r²SCAN+rVV10 run on antiparallel bilayer of boron phosphide on MoS2 with its upper layer shifted 5/12 of the cell's long diagonal from AbA Ac stacking, sites lettered from the bottom, anions in capitals, strained to a common lattice, AbA Ba is at 1/3 (remark: not checked against measurements) finished: energy relative to AbA Ba stacking = 0.05 meV per unit cell, d_int (distance between the layers' facing atomic planes) = 3.536 Å, change in electrostatic potential from the bottom vacuum to the top vacuum = 135.7 mV